interstitial H near the SiO2/4H-SiC interfaces on both polar faces, 4.6 Å into the 4H-SiC from interface 1, the Si face, (0001), of 4H-SiC against SiO2, bonded to 1 C + 1 Si at charge +1, bonded to 3 Si at charge -1; HSE (remark: one site in one model; its depth differs with its charge); net spin polarization N↑ − N↓ in charge state -1: 0.00 Bohr magnetons; shortest bond length of the H atom, to Si, charge state -1: 1.72 Å; atomic charge of H in the intrinsic atomic orbital basis, charge state -1: -0.31 e
W on Ga's site with added F near the interface of amorphous Al2O3 on amorphous InGaZnO4, 6.7 Å into the amorphous InGaZnO4 from interface 1; HSE (remark: one site in one model); net spin polarization N↑ − N↓ in charge state +2: 0.00 Bohr magnetons
V_O + H near the interface of a-SiO2 on a-InGaZnO4 (model 2), 5.7 Å from interface 2 on the amorphous SiO2 side; HSE (remark: one site in one model); net spin polarization N↑ − N↓ in charge state -1: 0.00 Bohr magnetons; shortest bond length of the H atom, to Si, charge state -1: 1.466 Å; atomic charge of H in the intrinsic atomic orbital basis, charge state -1: -0.16 e